crystal  symmetry  system  theory  remark  result
rhombohedral Ba3Te2O9  No. 166  -  HSE06  -  single-crystal elastic constant C33 150.1 GPa; single-crystal elastic constant C44 45.86 GPa; Poisson's ratio (Hill) 0.260; polycrystalline longitudinal sound velocity 5.098 km/s; transverse elastic wave velocity in the polycrystal 2.906 km/s; Debye temperature derived from elastic moduli 395.4 K
Fe2WCSn  P4/mmm  -  rMGGAC  -  calculated E_gap 0.00 eV
cubic GaKCs2F6  No. 225  +2% strain applied along the [001] axis  PET-OMat-S+D3(BJ) (machine-learned potential)  -  elastic strain energy 1.270 meV per atom; σ (uniaxial, tension positive) 1.049 GPa
HfS3  P21/m  -3% uniaxial strain along [100]  TASK  -  conduction-band effective mass 0.63 m_0
monoclinic Ni3Pd2Co2  No. 8  -  PBEsol  -  K0 219 GPa
triclinic C26H34N4  No. 2  P = 3 GPa  HSE06+D3  -  unit cell dimension a 4.891 Å; b lattice parameter 7.821 Å; lattice parameter c 11.86 Å; volumetric mass density 1.505 g/cm3; mean nearest-neighbour (NN) spacing 1.140 Å; shortest H nearest-neighbour distance 1.076 Å
monoclinic AlCu4Rh2  No. 12  -  r2SCAN  doubtful: it includes the strain energy of another functional's geometry  enthalpy of formation -0.23 eV per atom
tetragonal Ga4CoSc5  No. 123  -  SevenNet-0 (machine-learned potential)  -  K0 76 GPa